At the PET-OMat-S (machine-learned potential) level, Rh$_{5}$HfY$_{4}$ (#123) shows an arithmetic mean of the Voigt and Reuss shear moduli of 38.35 GPa, a VRH-averaged elastic modulus E of 103.7 GPa, an elastic stiffness coefficient c$_{11}$ of 172.3 GPa, an elastic stiffness coefficient c$_{12}$ of 87.38 GPa, an elastic stiffness coefficient c$_{13}$ of 94.48 GPa and an elastic stiffness coefficient c$_{33}$ of 159.0 GPa.
According to r2SCAN, Ga$_{2}$Co$_{3}$IrMn$_{2}$ (#115) has a formation energy from the elements of -0.34 eV per atom.
According to PBEsol, Bi$_{5}$InBa$_{2}$ (#107) (-3.6% uniaxial strain along [110]) has a mean ε$_{trans}$ of 1.619 %.
According to PBEsol, GaNiCo$_{2}$ (#123) (spins up-up-down-down) has a ⟨d$_{NN}$⟩ of 2.451 angstrom.